First-principles data

crystal, system, functional, Si-Ge distance at the transition state (a bond that the reaction forms) [Å], Cl-Ge distance at the transition state (a bond that the reaction forms) [Å], Si-Cl distance at the transition state (a bond that the reaction breaks) [Å], lower bound on the transition state's imaginary frequency [cm-1]
2×2 adatom structure of clean Ge(111), "reaction SiCl4(g) → SiCl3* + Cl* (dissociative adsorption; SiCl3 goes to the Ge rest atom and Cl to the Ge adatom) at an adatom and the nearest rest atom (bare Ge and bare Ge), 1.66 nm² supercell", r²SCAN+rVV10, 2.55, 3.37, 2.18, 46